Calculated properties

DFT-PBEsol gives Sn2CGe in R3m (+1% uniaxial strain along [1-100]) a calculated band gap of 0.00 eV. PBEsol0 gives zinc-blende cadmium selenide in F-43m ((001) plane strained biaxially by -1%) a calculated band gap of 1.84 eV. When unstrained CdSe (zincblende, F-43m) is measured, the band gap is 1.7 eV (300 K). DFT-PBEsol predicts that a sheet of GeGa2Te4 (remark: doubtful) has a work function of 4.99 eV. DFT-PBE predicts that Hf2ZrTiN4 in Cm (-1.6% biaxial strain in the (001) plane) has a calculated band gap of 0.00 eV. DFT-PBEsol predicts that trigonal CdZn2S2Te in P3m1 ((11-20) plane strained biaxially by +1%) has a volume of 24.0 Å³/atom. MACE-MPA-0 (machine-learned potential) predicts that triclinic TaSbO5 in P1 (ordered, space group P1, 33% unlike pairs) has a formation energy of -2.22 eV/atom. DFT-PBE predicts that MgAl in R-3m has an elastic constant C13 of 37.14 GPa, an elastic constant C33 of 103.9 GPa, an elastic constant C44 of 30.58 GPa, a Poisson's ratio (Hill average) of 0.278, a longitudinal speed of sound in a polycrystal of 6.411 km/s and a transverse speed of sound in a polycrystal of 3.556 km/s. hybrid DFT (HSE06) predicts that monoclinic ordered Sn0.75Ge0.25S2 in P2/m has a calculated smallest direct gap of 1.817 eV.